Simulation summary

ordered W0.75Mo0.25S2 [Imm2, orthorhombic], -1% uniaxial strain along [100]
functional: GFN1-xTB (tight binding)
reciprocal of the direction-averaged inverse hole effective mass: 1.023 m₀

berlinite (AlPO4) [P3121, trigonal]
functional: LAK
remark: doubtful
reciprocal of the direction-averaged inverse hole effective mass: 3.852 m₀

Ca4KAsO3 [P-6m2, hexagonal], -1% biaxial strain in the (10-10) plane
functional: PBEsol
reciprocal of the direction-averaged inverse hole effective mass: 2.074 m₀

Cd4SSeTe2 [Pm], at 0.5 GPa
functional: PBE+D3
remark: doubtful
reciprocal of the direction-averaged inverse hole effective mass: 0.136 m₀

BiSeI [Pnma], +1.6% uniaxial strain along [010], other dimensions held
functional: LDA
remark: doubtful
reciprocal of the direction-averaged inverse hole effective mass: 0.690 m₀

GaNaSe2 [I4/mcm, tetragonal]
functional: PBE
reciprocal of the direction-averaged inverse hole effective mass: 0.638 m₀

Ti2LaNaS6 [Amm2, orthorhombic]
functional: rSCAN
reciprocal of the direction-averaged inverse hole effective mass: 0.587 m₀

ordered Sn0.5Si0.5O2 [P2, monoclinic], +1.5% uniaxial strain along [100]
functional: PBE+D3(BJ)
reciprocal of the direction-averaged inverse hole effective mass: 4.532 m₀